Task: estimate the PBE result for Al<sub>2</sub>Ni<sub>3</sub>P (space group R-3m).
Answer: crystal density 5.943 g/cm3, average distance from each atom to its closest neighbor 2.363 Å, unit-cell parameter a 4.911 Å, cell length c 10.47 Å and ⟨d<sub>NN</sub>⟩ (Al site, 16-fold coordination) 2.789 Å

As measured, SiC (6H, P63mc) has a density of 3210 kg/m³, or 3.21 g/cm³ (300 K).
Task: estimate the PBEsol result for SiC (space group P-6m2).
Answer: crystal density 3.720 g/cm3, average distance from each atom to its closest neighbor 2.081 Å, unit-cell parameter a 2.839 Å, cell length c 2.564 Å and shortest distance between silicon and a neighbouring atom 2.081 Å